Calculated properties

According to HSE06, a pair made of zinc on a lattice site and carbon on a lattice site in Si (net magnetization 2 μB (q = 0), 1 μB (q = -1)) (remark: the spin is unsure) has an acceptor ionization energy (-1/0) of 0.35 eV and a (-1/0) acceptor level below the conduction band of 0.79 eV. At the r²SCAN level, an O atom (bonded to 4 In; 3.93 Å from the defect) at an O vacancy (charge 0; the missing O was bonded to 3 In; nearest metals In at 1.7 Å, In at 1.8 Å, In at 2.2 Å, In at 3.2 Å and Ga at 3.6 Å) in amorphous InGaZnO_x (In/Ga/Zn molar ratio 3/1/1) (remark: such values missed their lab check; a learned potential made the glass) shows a C_Q(¹⁷O) of 2.59 MHz and a η (EFG) of 0.39. According to HSE06, Cd on Zr's site in monoclinic ZrO2 (space group P21/c) (in its lowest form at each charge) (remark: not checked against measurements) has a V_rel (q = -2, EF = VBM) of 7.1 Å³, a relaxation volume (charge state -2, electron reservoir at the CBM) of 8.3 Å³, a ∂E^f/∂ε_biax, (001) plane, tensile ε > 0, q = -2, EF = VBM of -207 meV/% and a dE^f/dε under [100] uniaxial tension, charge state -2, EF = EV of -106 meV/%. According to r²SCAN ΔSCF on r²SCAN+rVV10 geometries, a C atom (in C8H10O2Ru; bonded to 3 H and C; one of 2 alike) of the adsorbed product of the step Ru(dmbd)(CO)3 → Ru(dmbd)(CO)2* + CO (dmbd = 2,3-dimethylbutadiene) on hydroxyl-covered (0001) face of alpha-Al2O3 bearing 15.3 bridged OH groups per square nanometre (adsorbed at an areal density of 0.73/nm²) (remark: not checked against measurements; the product may have lower forms) has a core-level C 1s binding-energy shift (relative to C bonded to 3 H and C in gaseous Ru(dmbd)(CO)3) of -1.08 eV, an initial-state part of the C 1s shift (relative to C bonded to 3 H and C in gaseous Ru(dmbd)(CO)3) of -0.45 eV and a final-state (screening) part of the C 1s shift (relative to C bonded to 3 H and C in gaseous Ru(dmbd)(CO)3) of -0.63 eV. According to ωB97X-D3(BJ), gaseous MoF2Cl2⁺ (doublet, cation of: dichlorodifluoromolybdenum) has a Mo–F distance (center to ligand) of 1.774 angstrom, a Mo–Cl distance (center to ligand) of 2.150 angstrom, a bond angle ∠(Cl–Mo–Cl) of 105 °, a Cl-Mo-F bond angle of 106 ° and a bond angle ∠(F–Mo–F) of 126 °. At the PBEsol on HSE06 geometries level, a Si dangling bond (backed by three O) (charge 0; spin moment 1 μB; 4.6 Å into the amorphous SiO2 from the interface at the Si face (0001) of 4H-SiC; nearest its centre are Si at 0.0 Å, O at 1.6 Å and O at 1.6 Å) in a stack of 4H-SiC/SiO2 heterostructure formed on the polar faces (remark: atoms' shifts narrowly missed their lab check; one small model of the interface) shows an O 1s ΔBE due to the defect (initial state, single atom, r = 4.0 Å from the defect centre) of 0.00 eV. According to rev-vdW-DF2, Ti(NH2)Cl2 on the N/Ti-terminated (100) surface of TiN has a nearest surface N distance from adsorbate Ti of 1.94 angstrom, a shortest adsorbate-surface Ti-Ti bond length of 2.85 angstrom, a nearest surface Ti distance from adsorbate Cl of 2.67 angstrom, a nearest surface Ti distance from adsorbate N of 2.17 angstrom, an adsorbate Ti–Cl bond length of 2.32 angstrom and an adsorbate Ti–N bond length of 2.01 angstrom. At the harmonic transition-state theory on RPBE//rev-vdW-DF2 level, the reaction MoH2Cp2* → MoH2(cyclo[CCHCHCHCH])(Cp)* + H* on Si-terminated hexagonal MoSi2(10-11) shows a log10 of the forward rate coefficient in s⁻¹ at 200 °C of -0.4, a log10 of the forward rate coefficient in s⁻¹ at 300 °C of 1.7, a log10 of the forward rate coefficient in s⁻¹ at 400 °C of 3.3, a log10 of the reverse rate constant in s⁻¹ at 300 °C, per site at unit coverages of -6.7 and a log10 of the reaction probability per gas-surface collision at 300 °C of -16.0. At the r²SCAN level, an In atom (bonded to 5 O; 2.67 Å from the defect) at interstitial H (charge +1; as a hydroxyl; nearest metals Ga at 2.4 Å, In at 2.7 Å, Ga at 2.8 Å, In at 2.9 Å and In at 3.1 Å) in amorphous indium-gallium oxide (1:1 In:Ga) (remark: not checked against measurements; a learned potential made the glass; includes a lasting rearrangement of the glass; without the cell's charged background, about 0.2 eV higher per unit of positive charge; with the core hole its sign may differ) shows an In 1s binding energy shift in the initial-state approximation, relative to the In mean in the pristine film of 0.57 eV and an initial-state In 1s core-level binding energy shift relative to the same atom in the defect-free structure of 0.33 eV. According to PBEsol, Ba-substituted perovskite SrTiO3 (3 Ba on Sr sites per 4 formula units) (lowest arrangement found, (001) film clamped to the lattice of LaNiO3, space group P4mm, pseudocubic axes a ≤ b) (remark: the same calculation in r2SCAN+rVV10 missed its lab check; for one orientation of the dopants; the cell is polar, so this may be a frozen ferroelectric's response; r2SCAN+rVV10 missed a lab check of how strain shifts anatase's soft mode; omits the quantum motion that keeps real SrTiO3 non-polar) has an ω_soft (E ∥ a) of 179 cm-1, a soft-mode frequency ωs in the b direction of 179 cm-1, a frequency of the soft mode polarized along c of 160 cm-1, a relative contribution of the soft mode to the lattice dielectric constant along a of 0.10, a soft-mode fraction of the ionic dielectric constant along b of 0.10 and a relative weight of the soft mode in the phonon part of the permittivity (E ∥ c) of 0.58. According to optB88-vdW//rev-vdW-DF2, POF3_ads on cobalt (0001) (remark: the same calculation in rev-vdW-DF2 missed its lab check; some starts fell apart, so it may be short-lived) has an energy of adsorption (negative = exothermic) of -0.40 eV and a formation energy referenced to gas-phase H2O, PH3, HF and H2 of -2.32 eV. At the rev-vdW-DF2 on r²SCAN+rVV10 geometries level, one Fe atom on free-standing graphene with a divacancy whose 4 rim atoms each carry one H (remark: not checked against measurements) shows a penetration barrier through the sheet from the landing site of 0.57 eV and a permeation barrier across the sheet, referenced to the lowest-energy site of 0.76 eV. According to LAK on r²SCAN geometries, a Zn atom (bonded to 4 O; 2.55 Å from the defect) at interstitial H (charge +1; as a hydroxyl; nearest metals Zn at 2.3 Å, Zn at 2.6 Å, In at 2.6 Å, In at 2.6 Å and Ga at 2.8 Å) in amorphous InGaZnO_x (In/Ga/Zn molar ratio 5/1/3) (remark: such values missed their lab check; a learned potential made the glass) has a nuclear quadrupole coupling constant C_Q of ⁶⁷Zn of -20.8 MHz. According to HSE06, molecular O2 at an interstitial site in a-In-Zn-O (In:Zn atomic ratio 2:1) (void-adjacent site where it sits as triplet O2 in charge state 0, neither O bonded to a metal, EF at the CBM, relative to O2 gas) (remark: a learned potential made the glass; not checked against measurements, and a related check on crystals missed; without dispersion; one site in one model) has a formation energy in charge state 0 of 1.57 eV, a formation energy in charge state -1 of 0.76 eV and a formation energy in charge state -2 of 0.57 eV. At the r²SCAN level, the wurtzite polymorph of AlN ((0001) epitaxial film, +3% biaxial strain, polarization reversal of 48 formula units along the lowest path found without constraints) (remark: not checked against measurements) shows a switching barrier Eb of 78.8 meV per formula unit. At the HSE06 level, a pair made of a hydrogen interstitial and a phosphorus dopant on a silicon site in β-Si3N4 (space group P63/m, no. 176) (net magnetization 0 μB (q = 0), 1 μB (q = -1)) (remark: it has rearranged away from the named sites; one charge is never the lowest (negative U); such values missed their lab check) shows a ΔE_rel at q = 0, initial geometry q = -1 of 2.05 eV, a Huang-Rhys parameter for charge state 0, from the relaxed geometry of charge state -1 of 30, an effective phonon energy at charge 0, 0/-1 configuration coordinate of 65 meV, an effective phonon energy at charge -1, 0/-1 configuration coordinate of 36 meV and an emission bandwidth at 0 K for hole capture by a center of charge -1 of 0.62 eV. According to scalar-relativistic Hartree-Fock, an isolated pair of neutral S and Sc atoms (lowest electronic state found, relative to the separate atoms) (remark: not checked against measurements) has an E_int at R = 1.6 Å of 5.151 eV, an E_int at R = 1.8 Å of -0.003 eV and an E_int at R = 2 Å of -2.027 eV. At the ωB97X-D3(BJ) level, gaseous dmae (name: 2-dimethylaminoethoxyl radical) shows an unpaired spin population on nitrogen from Hirshfeld analysis of 0.06, a lowest spin population on any one CH2 group from Hirshfeld analysis of 0.10, a max Hirshfeld ρ_spin on one CH2 group of 0.11 and an unpaired spin population on oxygen from Hirshfeld analysis of 0.70. According to LAK + Boltzmann transport with a constant mean free path, alpha-Nb2C (space group Pnma, no. 62) (structure optimized with r2SCAN, axes chosen so that a > c > b) (remark: not checked against measurements) has a transverse Lorentz-force magnetoresistance Δρ/ρ (mean over three axes, B × MFP = 100 T nm) of 3.3 %, a transverse Lorentz-force magnetoresistance Δρ/ρ (mean over three axes, B × MFP = 1000 T nm) of 86 %, a longitudinal orbital MR (three-axis average, field × mean free path = 100 T nm) of 1.8 % and a longitudinal orbital MR (three-axis average, field × mean free path = 1000 T nm) of 30 %. According to harmonic transition-state theory on optB88-vdW//rev-vdW-DF2, the reaction MoCp(CO)2(NO)* → Mo(cyclo[CCHCHCHCH])(CO)2(NO)* + H* on Mo(110) (remark: the same calculation in rev-vdW-DF2 missed its lab check on barriers; it probably has a faster way to split) has a log10 of the forward rate coefficient in s⁻¹ at 200 °C of -7.6, a log10 of the forward rate coefficient in s⁻¹ at 300 °C of -4.1, a log10 of the forward rate coefficient in s⁻¹ at 400 °C of -1.6 and a log10 of the reaction probability per gas-surface collision at 300 °C of 0.0. According to r²SCAN, O_i defect in amorphous In-Ga-Zn oxide, cation ratio In:Ga:Zn = 4:2:3 (Fermi energy at EC, chemical potential set by ½O2) (remark: a learned potential made the glass; not checked against measurements, and a related check on crystals missed) has a σ(E_f) over sites, q = 0 of 0.15 eV and a σ(E_f) over sites, q = -2 of 0.49 eV. According to transition-state theory on rev-vdW-DF2//r²SCAN+rVV10, the reaction O-H* + Ru(EtCp)2 → O-Ru(EtCp)* + EtCpH (Ru(EtCp)2 = bis(ethylcyclopentadienyl)ruthenium) at a full inhibitor layer of trimethoxy(propyl)silane (bound by Si(nPr)(OMe)3 + H* → SiC5H13O2* + CH4O; 1.6 per nm²) on amorphous Ta2O5 with 4.7 OH per nm² (1.27 nm² cell, gas at 10 Pa) (remark: not checked against measurements; an unconfirmed saddle; one patch of a glass that a learned potential made; the separated products may be too high; the slab has a lower form; with estimated vibrations) has a log10 of the site-normalized net reaction rate in s⁻¹ at 150 °C, with competing channels neglected of -15.3, a log10 of the site-normalized net reaction rate in s⁻¹ at 250 °C, with competing channels neglected of -12.2 and a log10 of the site-normalized net reaction rate in s⁻¹ at 350 °C, with competing channels neglected of -10.4. According to r²SCAN+rVV10, polar orthorhombic (Pca21) ZrO2 with Ca on 3.12% of the cation sites and compensating vacancies on 1.56% of the O sites (clamped to the polar phase's (111) plane at -2% biaxial strain, in its own lowest orientation, one quasi-random Zr31CaO63 cell) (remark: not checked against measurements) has a minimum pseudocubic lattice parameter of 5.033 angstrom, an intermediate-length cell edge in the pseudocubic setting of 5.072 angstrom and a length of the longest pseudocubic cell edge of 5.228 angstrom. At the r²SCAN+rVV10//rev-vdW-DF2 level, SiHI2(ads) → SiI2(ads) + H(ads) on CoSi2(110) with mixed Co/Si termination (remark: the same calculation in rev-vdW-DF2 missed its lab check) shows an energy barrier for the surface reaction from the adsorbed initial state of 0.28 eV. At the PBE0-D3(BJ) level, gaseous Pt(Me-amd)2 (Me-amd: N,N'-dimethylacetamidinato) shows a d_Pt-N (central atom-ligand bond) of 2.031 angstrom, a q_IAO of the central Pt of 0.61 e and an atoms-in-molecules (AIM) charge of the central Pt atom of 0.72 e. According to ωB97M-V//ωB97X-D3(BJ), the gas-phase dissociation RuOBr → RuO + Br (remark: not checked against measurements; a ground state's spin is unsure) has a bond cleavage energy at 0 K of 3.05 eV. According to PBEsol on r²SCAN geometries, a ruthenium interstitial in WN (space group Pm-3m, no. 221) (remark: not checked against measurements) has an impurity formation energy of Ru with μ_Ru = E_bulk(Ru) of 1.66 eV. According to ωB97M-V//r²SCAN+rVV10, (cyclopentadienyl)tris(dimethylamido)hafnium adsorbed on a full inhibitor layer of hexanethiol (bound by HexSH + OH* → C6H13S* + H2O; 4.2 per nm²) on amorphous HfO2 with 6.7 OH/nm² (1.19 nm² periodic slab model) (remark: not checked against measurements; one patch of a glass that a learned potential made) has a ΔE_ads for the molecularly adsorbed state (negative = stable) of -0.81 eV. According to harmonic transition-state theory on r²SCAN+rVV10//rev-vdW-DF2, the reaction CCN* → C2* + N* on Rh(211) (remark: the same calculation in rev-vdW-DF2 missed its lab check on barriers; the slab's lower magnetic state isn't used) has a log10 of the forward rate coefficient in s⁻¹ at 200 °C of -3.5, a log10 of the forward rate coefficient in s⁻¹ at 300 °C of -0.7, a log10 of the forward rate coefficient in s⁻¹ at 400 °C of 1.3 and a log10 of the reverse rate constant in s⁻¹ at 300 °C, per site at unit coverages of -6.7. At the r²SCAN+rVV10 level, a 5-atom ruthenium nucleus on the surface of monolayer MoS2 (putative global minimum, unreacted with the surface) (remark: this method missed its lab check; rests on an intact structure that is metastable against reacting with the surface) shows a fragmentation energy into adsorbed clusters of 3 and 2 atoms of 2.61 eV. According to rev-vdW-DF2, Zn-precovered Ir(111) (15.5 Zn per nm²) with adsorbed CH (periodic surface cell of 1.03 square nanometres) has a nearest surface Zn distance from adsorbate C of 1.99 angstrom and an adsorbate C–H bond length of 1.10 angstrom. At the HSE06 on r²SCAN geometries level, an O atom (bonded to 1 In, 2 Ga and 1 Zn; 3.76 Å from the defect) at an O vacancy holding one H (charge +1; as H on metal; the missing O was bonded to 1 Ga and 3 Zn; nearest metals Ga at 1.9 Å, Zn at 2.1 Å, Zn at 2.7 Å, Zn at 3.3 Å and Zn at 3.4 Å) in low-density amorphous InGaZnO4 (5.53 g/cm³) (remark: such values missed their lab check; a learned potential made the glass) shows a C_Q(¹⁷O) of -2.91 MHz.